HSE06 on r2SCAN geometries run on amorphous phase of InGaZnO₄ (270 K/ps quench), Zn atom (bonded to 4 O; 4.00 Å from the defect) at interstitial H (charge -1; as H on metal; nearest metals Ga at 1.6 Å, Zn at 2.3 Å, Zn at 2.5 Å, In at 3.1 Å and Ga at 3.1 Å) (remark: such values missed their lab check; a learned potential made the glass; usually not the lowest form at this charge) finished: C_Q(⁶⁷Zn) = -20.1 MHz
LAK on r2SCAN geometries run on amorphous In-Ga-Zn-O (In:Ga:Zn = 1:2:1), Zn atom (bonded to 5 O; 2.72 Å from the defect) at interstitial H (charge +1; as a hydroxyl; nearest metals Ga at 2.3 Å, Zn at 2.4 Å, Ga at 2.5 Å, Zn at 2.7 Å and Ga at 2.9 Å) (remark: such values missed their lab check; a learned potential made the glass) finished: C_Q(⁶⁷Zn) = 30.1 MHz
HSE06 on r2SCAN geometries run on amorphous Ga-Zn mixed oxide with a molar Ga-to-Zn ratio of 1:5, Zn atom (bonded to 4 O; 3.99 Å from the defect) at an O vacancy (charge +2; the missing O was bonded to 4 Zn; nearest metals Zn at 2.3 Å, Zn at 2.7 Å, Zn at 2.8 Å, Zn at 3.4 Å and Zn at 3.7 Å) (remark: such values missed their lab check; a learned potential made the glass; the sign means little, as η is near 1) finished: C_Q(⁶⁷Zn) = -17.4 MHz
LAK on r2SCAN geometries run on amorphous In-Ga-Zn oxide (In:Ga:Zn = 2:1:1), Zn atom (bonded to 4 O; 3.21 Å from the defect) at an O vacancy (charge 0; the missing O was bonded to 1 In and 2 Ga; nearest metals Ga at 1.6 Å, Ga at 1.6 Å, In at 2.1 Å, Zn at 3.2 Å and In at 3.2 Å) (remark: such values missed their lab check; a learned potential made the glass; the sign means little, as η is near 1) finished: C_Q(⁶⁷Zn) = -26.5 MHz
LAK on r2SCAN geometries run on amorphous In-Ga-Zn oxide (In:Ga:Zn = 1:3:6), Zn atom (bonded to 4 O at 1.92 to 2.03 Å), defect-free, quenched sample 2 (remark: such values missed their lab check; a learned potential made the glass) finished: C_Q(⁶⁷Zn) = -16.7 MHz
HSE06 on r2SCAN geometries run on amorphous Ga-Zn mixed oxide with a molar Ga-to-Zn ratio of 5:1, Zn atom (bonded to 5 O at 1.99 to 2.38 Å), sample 2, generated by quenching, no defect introduced (remark: such values missed their lab check; a learned potential made the glass; the sign means little, as η is near 1) finished: C_Q(⁶⁷Zn) = -11.5 MHz
r²SCAN run on amorphous In-Ga-Zn-O (In:Ga:Zn = 1:1:2), Zn atom (bonded to 4 O; 3.68 Å from the defect) at an O vacancy (charge 0; the missing O was bonded to 2 Ga and 1 Zn; nearest metals Ga at 1.4 Å, Ga at 1.4 Å, Zn at 2.1 Å, In at 3.1 Å and Zn at 3.2 Å) (remark: such values missed their lab check; a learned potential made the glass) finished: C_Q(⁶⁷Zn) = 17.7 MHz, electric field gradient asymmetry parameter = 0.88
r²SCAN run on amorphous In-Ga-Zn-O (In:Ga:Zn = 1:3:2), Zn atom (bonded to 4 O; 3.64 Å from the defect) at interstitial H (charge -1; as H on metal; nearest metals Ga at 1.5 Å, Zn at 2.5 Å, In at 2.5 Å, Ga at 3.0 Å and Zn at 3.4 Å) (remark: such values missed their lab check; a learned potential made the glass; usually not the lowest form at this charge) finished: C_Q(⁶⁷Zn) = 20.5 MHz, electric field gradient asymmetry parameter = 0.71
LAK on r2SCAN geometries run on amorphous In-Ga-Zn oxide (In:Ga:Zn = 1:1:4), Zn atom (bonded to 4 O; 2.53 Å from the defect) at interstitial H (charge +1; as a hydroxyl; nearest metals In at 2.5 Å, Zn at 2.5 Å, Zn at 2.5 Å, Zn at 2.7 Å and In at 2.8 Å) (remark: such values missed their lab check; a learned potential made the glass; includes a lasting rearrangement of the glass) finished: C_Q(⁶⁷Zn) = -25.9 MHz
r²SCAN run on amorphous In-Zn mixed oxide with a molar In-to-Zn ratio of 1:3, Zn atom (bonded to 4 O and 1 H; to 5 O without the defect; 1.82 Å from the defect) at an O vacancy holding one H (charge +1; as H on metal; the missing O was bonded to 2 In and 2 Zn; nearest metals Zn at 1.8 Å, Zn at 2.3 Å, In at 2.5 Å, In at 2.6 Å and Zn at 2.8 Å) (remark: such values missed their lab check; a learned potential made the glass) finished: C_Q(⁶⁷Zn) = 13.9 MHz, electric field gradient asymmetry parameter = 0.51
LAK on r2SCAN geometries run on amorphous In-Zn mixed oxide with a molar In-to-Zn ratio of 1:5, Zn atom (bonded to 4 O at 1.91 to 1.98 Å) (the lower in coupling of 2 such), sample 2, generated by quenching, no defect introduced (remark: such values missed their lab check; a learned potential made the glass) finished: C_Q(⁶⁷Zn) = 12.9 MHz
r²SCAN run on amorphous In-Ga-Zn-O (In:Ga:Zn = 2:2:1), Zn atom (bonded to 4 O; 3.21 Å from the defect) at interstitial H (charge -1; as H on metal; nearest metals In at 1.7 Å, Ga at 2.5 Å, Ga at 2.6 Å, Zn at 3.2 Å and Ga at 3.3 Å) (remark: such values missed their lab check; a learned potential made the glass; usually not the lowest form at this charge; includes a lasting rearrangement of the glass) finished: C_Q(⁶⁷Zn) = 25.9 MHz, electric field gradient asymmetry parameter = 0.09